HSE06 on r2SCAN+rVV10 geometries run on Sn-substituted perovskite BaTiO3 (4 Sn on Ti sites per 8 formula units), disorder modeled by one quasirandom supercell at zero stress (remark: not checked against measurements) finished: formation energy relative to 0.5 perovskite BaTiO3 + 0.5 perovskite BaSnO3 = -0.9 meV per formula unit